Computed values

[DFT (PBE)] LuCu2Si2 (I4/mmm): formation energy from the elements = -0.54 eV/atom